Crystal & Space group & System & Functional & Result \\
\hline
In4N2PAs & I-4 & +3% biaxial strain in the (001) plane, other dimensions held & HSE06 & theoretical band gap 0.00 eV \\
rock-salt TiC & Fm-3m & +0.5% uniaxial strain along [110] & MS-B86bl & density of states within about 0.2 eV of the Fermi level 0.134 states/eV per atom; energy relative to the unstrained cell 0.277 meV/atom; uniaxial stress, positive in tension 2.128 GPa \\